formula; symmetry; case; method; remark; result
amorphous InGaZnO4 with 6.9 OH per nm²; -; band of the O-H stretch of weakly hydrogen-bonded OH bonded to Ga (one mode per cell) at the reacting site before the step O-H* + TiCl4 → O-TiCl3* + HCl, 1.2 nm² cell; DFT (PBEsol); "not checked against measurements; one small patch, and a learned potential made the glass"; surface-normal component of the infrared intensity per cell 0.0 km/mol
HZO; Cmmm, #65; interstitial N atom (Nᵢ); r2SCAN meta-GGA; this charge state isn't settled; Q_Bader(N), q = -5 -1.65 e
(101) surface of α-cristobalite SiO₂ with 4.9 Q³ silanols/nm²; -; "band of the C-H stretch of CH3 bonded to N (the higher in wavenumber of 2 such; 4 modes per cell) at the reacting site after the step O-SiMe3* + Sn(NMe2)4 → O-Sn(NMe2)3* + SiMe3(NMe2) (earlier: SiMe3(NMe2) binds at O-H and loses NMe2 as HNMe2), lateral cell size 1.6 nm²"; rev-vdW-DF2; the product may have lower forms; mean bond length ⟨r⟩ of the stretching bonds 1.106 Å
near-interface H_i at the GaN(11̄00)/Si₃N₄ interface; -; distance to interface 2 = 1.3 Å, in a-Si₃N₄, CN(N) = 1 at q = +1, CN(Si) = 1 at q = -1; HSE06 hybrid DFT; "one site in one model; the H stays a proton, with its electrons on the stack's own atoms; this method missed its lab check"; isotropic part of the 29Si hyperfine tensor at the atom with the largest spin, charge state 0 -455.9 MHz
layered hexagonal ZnS alloyed with Mg (4.17% of the cation sublattice), flat layers imposed; -; fully relaxed Zn₄₆Mg₂S₄₈ supercell, one special quasi-random structure; r2SCAN+rVV10; -; "unit-cell volume per cation site 39.15 Å^3; c/a ratio 1.464"
silicon; -; interstitial C atom (Cᵢ), electrically neutral; HSE06 (partly with r2SCAN force constants) + T-matrix; "not checked against measurements; rough, as its electronic state depends on the k-points; rough, as an atom is too loosely held to be harmonic"; lowest-lying phonon scattering resonance frequency, phase-shift derived, sharp or broad 2.8 THz
baddeleyite-type hafnium oxide; -; Nb-Zr pair (NbHf–ZrHf), q = 0, S = 1/2, approximately C1 symmetry; PBEsol on HSE06 geometries; -; "net unpaired spin on all hafnium atoms combined 0.06 electrons; net unpaired spin on all niobium atoms combined 0.68 electrons; net unpaired spin on all oxygen atoms combined 0.23 electrons; net unpaired spin on all zirconium atoms combined 0.03 electrons"
amorphous InGaZnO_x (In/Ga/Zn molar ratio 1/3/2); -; "O atom (bonded to 1 In, 1 Ga and 2 Zn; 3.81 Å from the defect) at an O vacancy holding two H (charge +2; as one H on metal and a hydroxyl; the missing O was bonded to 2 Ga and 2 Zn; nearest metals Zn at 1.5 Å, Ga at 1.9 Å, Zn at 2.2 Å, Ga at 2.3 Å and Ga at 3.3 Å)"; HSE06 on r2SCAN geometries; "such values missed their lab check; a learned potential made the glass"; NQCC C_Q for ¹⁷O 2.87 MHz
amorphous In-Ga-Zn oxide (In:Ga:Zn = 1:1:2); -; "O atom (of a hydroxyl; neighbours Zn at 2.00 Å (which has 4 O), Zn at 2.03 Å (4 O), Zn at 2.11 Å (4 O); H at 0.986 Å; 0.99 Å from the defect) at interstitial H (charge -1; as a hydroxyl; nearest metals Zn at 2.4 Å, Zn at 2.5 Å, Zn at 2.5 Å, Ga at 2.5 Å and Zn at 2.9 Å)"; r2SCAN meta-GGA; "such values missed their lab check; a learned potential made the glass; it may ionize in a larger cell; metals trap two of the electrons, and in HSE06 such forms are almost never as stable as charge +1"; "NQCC C_Q for ¹⁷O -4.13 MHz; EFG asymmetry parameter η 0.31"
surface reaction Rh(MeNC(Me)NMe)(CO)₂(a) → Rh(CH₃NC(CH₃)NCH₂)(CO)₂(a) + H(a) on Rh(111) with a preadsorbed Al density of 11.4 nm⁻²; -; 1.57 nm² cell, Me-amd: N,N'-dimethylacetamidinate; harmonic transition-state theory on rev-vdW-DF2; "this method missed its lab check on clean surfaces' barriers; the surface itself rearranges; the layer rearranges into a higher form than its reference, and a lower one may exist; an adsorbed state may be short-lived; it may split as it lands; the layer has a lower arrangement that the search missed; the search may have missed a lower arrangement of the layer; may be too fast, as any rise to the separated fragments isn't counted"; "log10 of the forward rate coefficient in s⁻¹ at 200 °C 4.6; log10 of the forward rate coefficient in s⁻¹ at 300 °C 6.1; log10 of the forward rate coefficient in s⁻¹ at 400 °C 7.1"
hydroxylated monoclinic ZrO2(-111), with 4.5 bridging OH per nm²; -; reaction O-H* + Zr(MeCp)2Me(OMe) → O-Zr(MeCp)2(OMe)* + CH4 (first ligand exchange), 1.33 nm² cell; transition-state theory on r2SCAN+rVV10; this method missed its lab check on barriers; "common logarithm of the rate coefficient in s⁻¹ for reaction from the adsorbed state at T = 100 °C 6.6; common logarithm of the rate coefficient in s⁻¹ for reaction from the adsorbed state at T = 200 °C 8.0; common logarithm of the rate coefficient in s⁻¹ for reaction from the adsorbed state at T = 300 °C 8.9; common logarithm of the rate coefficient in s⁻¹ for reaction from the adsorbed state at T = 400 °C 9.5"
intermediate in the aqueous cleavage of the Ge-Ge bond of Ge(GeH3)(OH)2-GeH3 (a cluster model of germanium) by HF; -; "1 further explicit water, etchant at 1 mol/L, direct path with no adduct; at this point: with the bond broken and a new group on the center"; B3LYP-D4/C-PCM; -; "r(Ge–Ge_leaving) 4.112 Å; d(Ge–F) of the new bond 1.786 Å; new bond–leaving group bond angle 153 degrees"